GeS, As-on-S substitution in a sheet, 1 in every 16 substituted
functional: SevenNet-0 (machine-learned potential)
substitution energy: 0.99 eV

cerium oxide (Ce₂O₃) (P3̄m1), (0001)-oriented surface, 11.9 Å thick layer
functional: GGA-PBEsol
mean distance to the nearest neighbour: 2.356 Å
distance between the film's outermost nuclei: 10.18 Å
shortest distance between two atoms: 2.291 Å

Sn₂Sb₂Se₂Te₃ (Cm)
functional: GGA-PBEsol
mean distance from Sn to its 6 nearest neighbours: 3.037 Å

hexagonal-diamond Ge (P6₃/mmc), substitutional In, 1 in every 36 substituted
functional: GGA-PBEsol
lattice constant a: 4.011 Å
lattice constant c: 6.653 Å
mean distance from the doped site to its 4 nearest neighbours: 2.566 Å
change in volume per atom: 0.897 %